DFT results

compound & symmetry & system & theory & remark & initial-state E$_B$(defective) − E$_B$(pristine) for Ca 2p, averaged over 2 atoms 2.0 Å from the defect center [eV] & initial-state E$_B$(defective) − E$_B$(pristine) for F 1s, averaged over 4 atoms 2.8 Å from the defect center [eV] & initial-state E$_B$(defective) − E$_B$(pristine) for F 1s, averaged over 4 atoms 3.2 Å from the defect center [eV] & initial-state E$_B$(defective) − E$_B$(pristine) for Ca 2p, averaged over 2 atoms 3.2 Å from the defect center [eV] & initial-state E$_B$(defective) − E$_B$(pristine) for Ca 2p, averaged over 2 atoms 3.4 Å from the defect center [eV] & initial-state ΔBE(F 1s) vs. defect-free crystal (single atom at r = 3.7 Å from defect center) [eV] \\
\hline
calcium difluoride & Fm-3m & vacancy-O pair (V$_{\mathrm{F}}$–O$_{\mathrm{F}}$), in the q = 0 charge state & r²SCAN & such values missed their lab check, which had only other elements & -0.70 & 0.16 & -0.14 & -0.49 & 0.04 & 0.31 \\